PET-MAD-S 1.6 (machine-learned potential) gives monoclinic AuCu₃Sn₄ in C2 a bulk modulus of 84 GPa.
LDA gives cubic Ag₃Sn in Pm3̄m a bulk modulus of 116 GPa.
PET-OMat-S (machine-learned potential) gives orthorhombic La₂ScNb in Pmm2 a bulk modulus of 46 GPa.
PET-MAD-S 1.6 (machine-learned potential) gives trigonal SnSi₅ in P3m1 a bulk modulus of 76 GPa.